[MS2] carbon dioxide-I (remark: doubtful): m_h* (harmonic average over directions) = 5.408 m_0
[HSE] Cs2InSbI6 in Fm-3m: calculated min. direct gap = 0.185 eV
[GGA-PBEsol] Ba4SiGe3 in Cm, uniaxial [010] strain of +0.8%: cell volume per atom = 31.3 Å3/atom
[GGA-PBEsol] ZrB12 (zirconium dodecaboride) in Fm-3m (remark: doubtful): D(E) averaged from about 0.4 eV below to about 0.4 eV above E_F = 0.100 states/eV per atom
[r²SCAN] BaBi2HfO6 in R3 (remark: doubtful: the cell is unstable against strain in DFT): C11 = 111.3 GPa, C12 = 138.4 GPa, C13 = 60.38 GPa, C33 = 101.6 GPa, C44 = 20.08 GPa
[SCAN] MoReS4 in P-6m2, at 0.5 GPa: calculated band gap E_g = 0.00 eV
[GGA-PBEsol] AgAu3In in P-1, lattice parameters set to AgCu3In values: average nearest-neighbor distance ⟨d_NN⟩ = 2.519 Å, Au-site bond distance averaged over the first neighbor shell = 2.750 Å
[HSE] AuAlSnSe4 in C2, C2 site ordering: onset of the high-absorption region (α ≥ 10/μm) = 1.380 eV, reflectance R at λ = 589 nm = 28.97 %, RI at 589 nm = 3.124, extinction coefficient at 589 nm = 0.764, RI at 193 nm = 2.076, extinction coefficient at 193 nm = 2.008
[LAK] HfMnIrRh in F-43m (remark: doubtful: it includes the strain energy of another functional's geometry): formation energy from the elements = -0.92 eV per atom
[r²SCAN] SrRuO3 (monostrontium ruthenate) in Imma, -2% isotropic strain within the (010) plane: unit cell dimension a = 5.424 Å, cell length b = 7.937 Å, cell length c = 5.517 Å, theoretical density = 6.619 g cm⁻³, average nearest-neighbor distance ⟨d_NN⟩ = 2.065 Å, smallest first-neighbour distance of ruthenium = 1.953 Å; vs observed: unstrained SrRuO3 (orthorhombic, Pnma): density 6.484 g/cm³
[GGA-PBEsol] PtIr3Al4 in Im-3m: cell volume per atom = 13.6 Å3/atom
[GGA-PBEsol] Ca3PdGa3Ge2 in P-62m: D(E) averaged from about 0.2 eV below to about 0.2 eV above E_F = 0.308 states/eV per atom
[r2SCAN+rVV10] Mg2HfBiO6 in R3 (remark: doubtful: the average over energy may be far from the value at the Fermi level itself, and can even change the other way): D(E) averaged from about 0.2 eV below to about 0.2 eV above E_F = 0.484 states/eV per atom
[HSE] Cs2TiF2Cl4 in C2/m: calculated min. direct gap = 3.591 eV, median optical transition energy = 10.91 eV
[LDA] Sr2Pt4Si3 in I-4m2: D(E) averaged from about 0.2 eV below to about 0.2 eV above E_F = 0.548 states/eV per atom
[HSE] SrIn2CdCl6 in R3, lattice parameters set to CaIn2CdCl6 values: calculated min. direct gap = 4.460 eV